Calculated properties

Crystal, Symmetry, System, Functional, Surface energy per unit area [J m⁻²]
Li2AgGa2, R-3m, (01-12) face, r2SCAN, 0.69
YTiO3F, C2/m, (201) face, r2SCAN, 0.78
Li2SiSe3, Cmc21, (310) surface, r2SCAN, 0.36
Ti3NbIn2C2, P3m1, (01-11) face, PBEsol, 2.17
τ-boride Nb2Co21B6, -, (110) face, r2SCAN, 2.85
Ba5Nb2O10, Cmc21, (110) surface, r2SCAN, 0.76
Ag2S, Cmcm, (102) surface, r²SCAN+rVV10, 0.51
Tm6RuO12, R-3, (21-31) face, r2SCAN, 1.02